{"compound": "Ag3MnBr7", "space_group": "Cm, #8", "method": "r2SCAN+U+rVV10", "net spin moment [μB per atom]": 0.30}
{"compound": "norbergite-type Fe3BO6", "method": "r2SCAN+U", "bulk modulus B [GPa]": 197}
{"compound": "Co2WAl", "space_group": "P4/mmm", "method": "r²SCAN", "remark": "metallic, and in good metals electrons carry most of the heat", "B/G": 1.41, "longitudinal sound velocity [km/s]": 5.67, "transverse speed of sound [km/s]": 3.43, "mean sound velocity vm [km/s]": 3.79, "Debye temperature [K]": 487, "theoretical minimum κL [W/mK]": 1.3}
{"compound": "Sr2Au3GaAl4", "space_group": "P-4m2, #115", "method": "r²SCAN", "EFG Vzz (Sr) [×10²¹ V/m²]": 2.67, "EFG asymmetry parameter η at the Sr site": 0.49, "unsigned quadrupole coupling constant (QCC) of Sr [MHz]": 19.7, "max. NQR freq. (Sr) [MHz]": 3.21, "EFG Vzz (Ga) [×10²¹ V/m²]": -7.07, "EFG asymmetry parameter η at the Ga site": 0.00}
{"compound": "La3As2S", "space_group": "Immm, #71", "method": "r2SCAN+rVV10", "centroid of the occupied As 4p PDOS (EF = 0) [eV]": -2.48, "3p orbital population per S atom (occupied states)": 4.6, "centroid of the occupied S 3p PDOS (EF = 0) [eV]": -4.30}
{"compound": "Mg5Au6Ga", "space_group": "Immm, #71", "method": "r²SCAN", "hyperbolic spectral bandwidth Δ(ħω) [eV]": 0.00, "interband ε2 averaged over 800–2500 nm": 47}
{"compound": "Ca2Pd3AgSn4", "space_group": "P-4m2, #115", "method": "r²SCAN", "bare intraband plasma frequency ħω_p [eV]": 5.26, "minimum unscreened plasma energy over polarizations [eV]": 4.14, "lowest bulk plasmon energy [eV]": 11.91, "plasmonic quality factor −ε1/ε2 at 633 nm": 1.3, "solar absorptance αs (opaque) [%]": 32, "visible transmittance T_vis at a film thickness of 10 nm [%]": 46}
{"compound": "Ba2LaTi3O9", "space_group": "Cmmm, #65", "method": "r2SCAN+U", "plasma energy [eV]": 2.11, "Fermi velocity vF (rms) [×10⁵ m/s]": 3.72, "electrical resistivity times electron MFP [×10⁻¹⁶ Ω m²]": 43.0, "minimum unscreened plasma frequency [eV]": 1.90, "maximum Drude plasma frequency [eV]": 2.42, "ρλ product along the best axis [×10⁻¹⁶ Ω m²]": 32.6}